DFT results

orthorhombic Al4 As1 Ga1 Sb4 [Imm2, no. 44], (100) surface plane, 4.3 Å thick film; DFT (PBEsol); CBM depth below vacuum 3.80 eV
orthorhombic rubidium pentafluoroantimonate [Cmcm, no. 63], (001) surface plane, 10.2 Å thick film; r2SCAN+D4; CBM depth below vacuum 1.48 eV
hexagonal As1 La1 Pd1 [P63/mmc, no. 194], (11-20) surface plane, 6.5 Å thick film; DFT (r2SCAN); CBM depth below vacuum 3.57 eV
monoclinic Bi2 Ca1 O4 [C2/m, no. 12], (110) surface plane, 13.3 Å thick film; hybrid DFT (HSE06); CBM depth below vacuum 3.11 eV
ZrSn2SSe5 [Cm], sheet, 1 layer; DFT (r2SCAN); CBM depth below vacuum 5.52 eV
rhombohedral Al3 In1 P3 Sb1 [R3m, no. 160], (11-20) surface plane, 6.1 Å thick film; HSEsol; CBM depth below vacuum 4.82 eV
rhombohedral silver(I) chloride [R3m, no. 160], (11-20) surface plane, 6.3 Å thick film; DFT (r2SCAN); CBM depth below vacuum 4.43 eV; vs experiment: AgCl (Fm-3m): electron affinity 3 eV
tetragonal As1 Ba1 F1 Hg1 [P4/nmm, no. 129], (100) surface plane, 8.9 Å thick film; TM; CBM depth below vacuum 2.68 eV